First-principles data

crystal & space group & system & functional & remark & result \\
\hline
SnGe13 & Imm2 & neutral Ge vacancy (site 3 of 7), 28-atom cell & DFT (LDA) & doubtful: a label or description may not fit the structure that was computed & N(E) within ~0.4 eV of EF 0.230 states/eV per atom \\
TiTaMn & - & (110) film, thickness ~11 Å, V replacing the outermost Mn atoms & DFT (r2SCAN) & - & work function Φ 4.88 eV \\